DFT results

[DD-RSH-CAM] scheelite-type calcium tungsten oxide, calcium on the tungsten site (remark: further charges may be stable): transition level above valence band (0/-1) = 3.16 eV, transition level below conduction band (0/-1) = 4.18 eV, transition level above valence band (-1/-2) = 3.87 eV, transition level below conduction band (-1/-2) = 3.47 eV, transition level above valence band (-2/-4) = 3.98 eV, transition level below conduction band (-2/-4) = 3.36 eV
[r²SCAN with HSE06 band edges] GaN (gallium(III) nitride), interstitial magnesium atom, in the growth environment that most promotes this defect (remark: further charges may be stable): formation energy with Fermi level at valence band top (charge +2) = -0.24 eV, formation energy with Fermi level at valence band top (charge +1) = 2.85 eV, formation energy with Fermi level at valence band top (charge 0) = 6.02 eV
[r²SCAN+rVV10] Cu(BF4)2 (cupric tetrafluoroborate) in C2/m, (110) face, F termination above F and B: surface energy = 0.11 J/m²
[r²SCAN+rVV10] C4H16I4N2O2Pb in P21/c, (010) surface, ending in H over HI, from the bulk band edges: electron affinity = 3.38 eV
[r²SCAN with HSE06 band edges] KNb3O8 (potassium triniobate) in Cmcm, substitutional nitrogen on the oxygen site, Wyck. 4c, x/a = 0, y/b = 0.28, z/c = 0.25: unpaired electrons (charge +1) = 2, unpaired electrons (charge 0) = 1, unpaired electrons (charge -1) = 0.00
[r2SCAN] orthorhombic indium vanadate: nearest neighbours (V–O) = 1.66 Å, nearest neighbours (In–O) = 2.14 Å
[r²SCAN+U] LaPd0.25Ti0.75O3 in Pnma, random-alloy phase (remark: The cell didn't keep the structure that is given, since its atoms moved up to 1.2 Å from their sites, so its values are those of a distorted form): mean lengths of the given structures bonds (Ti–O) = 2.02 Å, mean lengths of the given structures bonds (Pd–O) = 2.48 Å
[r2SCAN] Zn0.246Mg0.754O in Fm-3m, random-alloy phase: formation energy = -2.62 eV per atom